Calculated properties

Task: estimate the r²SCAN ΔSCF on r²SCAN+rVV10 geometries result for a C atom (in C8H25N4Sn; bonded to 3 H and N; C-N 1.45 Å; one of 6 alike) of reacted Sn(NMe2)4 (turned into C8H25N4Sn (with H from the slab, on Hf and O)) on hydroxylated monoclinic HfO2(-111), with 2.3 terminal OH, 2.3 bridging OH and 2.3 H2O per nm² (coverage 0.76 per nm²) (remark: not checked against measurements; other products may be lower).
Answer: C 1s core-electron binding energy shift (ΔCEBE) relative to C attached to 3 H and one N in gaseous Sn(N(CH3)2)4 -0.76 eV, initial-state component of the C 1s chemical shift with respect to C with one N and 3 H neighbours in tetrakis(dimethylamido)tin(IV) vapour 0.16 eV and ΔE_FS(C 1s) relative to C bonded to 3 H and N in gaseous Sn(NMe2)4 -0.92 eV

Q: What does optB88-vdW//rev-vdW-DF2 give for an adlayer of C2H5 on Al/Cu-terminated θ-CuAl2(101) (1.41 nm² cell) (remark: not checked against measurements)?
A: The average formation energy per adsorbate at a coverage of 0.7 nm⁻², relative to gas-phase CH4 and H2 is 0.90 eV, the average formation energy per adsorbate at a coverage of 2.1 nm⁻², relative to gas-phase CH4 and H2 is 0.88 eV, the average formation energy per adsorbate at a coverage of 3.6 nm⁻², relative to gas-phase CH4 and H2 is 0.89 eV, the average formation energy per adsorbate at a coverage of 4.3 nm⁻², relative to gas-phase CH4 and H2 is 0.89 eV, the average formation energy per adsorbate at a coverage of 5.0 nm⁻², relative to gas-phase CH4 and H2 is 0.95 eV and the average formation energy per adsorbate at a coverage of 6.4 nm⁻², relative to gas-phase CH4 and H2 is 1.06 eV.

Task: estimate the optB88-vdW//rev-vdW-DF2 result for the reaction Co(tmeda)Cl2* → Co(CH3N(CH3)CH2CHN(CH3)CH3)Cl2* + H* on Si-terminated CoSi2(111) precovered with 5.4 CH3 per nm² (1.49 nm² cell, tmeda: tetramethylethylenediamine) (remark: the same calculation in rev-vdW-DF2 missed its lab check on clean surfaces' barriers; the surface itself rearranges; any barrier to entering the layer is left out; only an estimate, as no saddle converged).
Answer: saddle-point energy with respect to the gaseous reactant -1.15 eV

Task: estimate the finite-field PBEsol result for those unreacted C-H bonds that were held in place (15 per cell) around the step C-H* + HfCl4 → C-HfCl3* + HCl on (111)-oriented diamond with hydrogen termination (one H per topmost C) (computational cell 0.9 nm² in area) (remark: not checked against measurements; each bond is taken as a local mode).
Answer: summed IR stretch intensity (before the step, E ⊥ surface) 191 km/mol

Q: What does HSE06 give for Au on Ga's site in InGaZnO4 in P2/m (Ga and Zn ordered in rows, charge -1, spin 1/2, about Cs symmetry, nucleus: O with 1 Ga at 1.82 Å, 2 Zn at 1.92 to 2.12 Å and 1 Au at 2.26 Å, 2.26 Å from the atom with the most spin, mean of 2 alike)?
A: The smallest-magnitude principal value of the ¹⁷O hyperfine tensor is -34.0 MHz, the ¹⁷O principal hyperfine coupling constant (middle by magnitude) is -34.3 MHz, the largest-magnitude principal value of the ¹⁷O hyperfine tensor is -83.0 MHz and the core-polarization contribution to the ¹⁷O isotropic hyperfine coupling constant is 13.2 MHz.

Task: estimate the LDA on r²SCAN+rVV10 geometries result for a substrate-free ZrO2 film with a thickness of 6 cation layers, cut parallel to the (001) plane of the polar Pca21 crystal (c-axis polarization, (1×2) surface cell, passivated with 2 OH⁻ at the positive polar face and 2 H⁺ at the negative polar face, 1 La on Zr sites plus 1 F on O sites in a 53 Å² cell, dopants in the top cation layer at the positive polar face) (remark: not checked against measurements).
Answer: E_sol(La), hexagonal La2O3 and HF consumed, monoclinic ZrO2 and H2O released -2.230 eV per La

Task: estimate the r2SCAN result for a Ga atom (bonded to 4 O; 3.55 Å from the defect) at an O vacancy (charge +2; the missing O was bonded to 2 Ga and 1 Zn; nearest metals Zn at 2.0 Å, Ga at 2.2 Å, Ga at 2.9 Å, Zn at 3.3 Å and Ga at 3.5 Å) in amorphous Ga-Zn oxide (Ga:Zn = 1:1) (remark: not checked against measurements; a learned potential made the glass; without the cell's charged background, about 0.2 eV higher per unit of positive charge; with the core hole its sign may differ).
Answer: Ga 1s binding energy shift in the initial-state approximation, relative to the Ga mean in the pristine film 0.53 eV and Ga 1s BE shift (initial state only, same atom, defective minus pristine) 0.31 eV

Q: What does r²SCAN on HSE06 geometries give for W incorporated on the Ga sublattice (WGa) in wurtzite gallium(III) nitride in P6_3mc, hexagonal (charge +2, spin 1/2, about Cs symmetry, nucleus: Ga with 4 N at 1.91 to 2.06 Å, 3.2 Å from the atom with the most spin, mean of 2 alike)?
A: The C_Q(⁶⁹Ga) is 36.1 MHz and the spin density integrated over the atom's Voronoi cell is 0.004 electrons.

Task: estimate the rev-vdW-DF2//r²SCAN+rVV10 result for the etch step (*O)2Si(OH)2 + HF(g) + NH3(g) → (*O)2SiF(OH) + H2O(g) + NH3(g) (HF replacing OH, with NH3 as the proton's relay) on amorphous SiO2 surface bearing 4.1 OH per square nanometre (initial d(Si–O) = 1.60, 1.63, 1.64, 1.64 Å at one Si site, 1.45 nm² supercell) (remark: not checked against measurements; a proton is already shared or passed in the adsorbed state; one patch of a glass that a learned potential made; one site of one small amorphous model; the surface is metastable, as it has a lower form).
Answer: total adsorption energy of both molecules before reaction, negative if bound -1.81 eV

Task: estimate the r2SCAN result for a Zn atom (bonded to 3 O; to 4 O without the defect; 1.73 Å from the defect) at an O vacancy (charge 0; the missing O was bonded to 1 In and 2 Zn; nearest metals Zn at 1.6 Å, Zn at 1.7 Å, In at 1.8 Å, Zn at 2.8 Å and In at 3.0 Å) in amorphous oxide with a metal composition of In:Ga:Zn = 1:1:4 (remark: not checked against measurements; a learned potential made the glass; with the core hole its sign may differ).
Answer: Zn 1s binding energy shift in the initial-state approximation, relative to the Zn mean in the pristine film 0.68 eV and Zn 1s BE shift (initial state only, same atom, defective minus pristine) 0.53 eV

Q: What does BEEF-vdW on rev-vdW-DF2 geometries give for an ordered monolayer of the phosphonic acid C12H11O3P (R-PO(OH)2 → RPO3H* + ½ H2, R = biphenyl-4-yl) on bare Au(111) (remark: this kind of calculation missed its lab check; without the herringbone reconstruction)?
A: The packing density with the lowest energy per molecule among 3.43, 3.92 and 4.58 is 3.43 molecules/nm².

Task: estimate the r2SCAN result for an O atom (bonded to 2 In and 2 Zn; 3.33 Å from the defect) at interstitial H (charge +1; as a hydroxyl; nearest metals In at 2.6 Å, In at 2.6 Å, In at 2.6 Å, In at 2.8 Å and Zn at 2.8 Å) in amorphous In-Zn oxide (In:Zn = 5:1) (remark: such values missed their lab check; a learned potential made the glass; includes a lasting rearrangement of the glass).
Answer: ¹⁷O quadrupole coupling constant (C_Q) 2.47 MHz and η_Q 0.82